Simulation summary

compound	symmetry	system	functional	remark	result
BaPt3Ag2	P6/mmm	-	GGA-PBEsol	-	lowest optical phonon at the zone centre (negative if imaginary) 33.66 cm⁻¹
MgBeGe2P4	I-4	-	GGA-PBEsol	doubtful	mean electron effective mass 0.41 m_e
CsKBe2Br6	Cm	+1.5% biaxial strain in the (100) plane, other dimensions held	r²SCAN	-	mean electronic relative permittivity 2.701; long-wavelength refractive index (mean over directions) 1.644
A15 V3Ge	-	-1% uniaxial strain along [001]	HSE	-	density of states within about 0.2 eV of the Fermi level 0.809 states/eV per atom; energy relative to the unstrained cell -1.329 meV/atom; uniaxial stress, positive in tension -0.805 GPa